First-principles data

Calculations on an unsupported 12-cation-layer Hf0.5Zr0.5O2 (010) slab cleaved from the monoclinic P21/c phase (alternating Hf and Zr planes, bare surfaces) with r²SCAN+rVV10 (remark: not checked against measurements) yield a mean bond length of O bound to 2 cations (at the face with the lower vacuum level) of 1.98 Å, a mean Bader charge of O bound to 2 cations (at the face with the lower vacuum level) of -1.24 e, a mean bond length of O bound to 4 cations (at the face with the lower vacuum level) of 2.23 Å and a mean Bader charge of O bound to 4 cations (at the face with the lower vacuum level) of -1.37 e.
With r²SCAN+rVV10, we obtain for a Pca2_1 HfO2 (100) slab in vacuum (6 cation layers) (polar axis [001], 1 added O (peroxo) per side per 25 Å² cell) (remark: not checked against measurements) a mean bond length of O bound to 2 cations (at the surface) of 2.00 Å, a mean Bader charge of O bound to 2 cations (at the surface) of -1.24 e, a mean bond length of O bound to 3 cations (at the surface) of 2.08 Å, a mean Bader charge of O bound to 3 cations (at the surface) of -1.29 e, a mean bond length of O bound to 4 cations (at the surface) of 2.21 Å and a mean Bader charge of O bound to 4 cations (at the surface) of -1.33 e.
Calculations on a free-standing (011) film of 8 cation layers cut from polar orthorhombic (Pca21) ZrO2 (polar axis c, with 2 H2O taken up on each face per 38 Å² cell) with r²SCAN+rVV10 (remark: not checked against measurements; it may have no barrier to the lower form; only metastable) yield a mean bond length of O bound to 2 cations (at the polarization's negative face) of 2.05 Å, a mean Bader charge of O bound to 2 cations (at the polarization's negative face) of -1.29 e, a mean bond length of O bound to 3 cations (at the polarization's negative face) of 2.10 Å, a mean Bader charge of O bound to 3 cations (at the polarization's negative face) of -1.29 e, a mean bond length of OH bound to 1 cation (at the polarization's negative face) of 2.06 Å and a mean Bader charge of OH bound to 1 cation (at the polarization's negative face) of -0.68 e.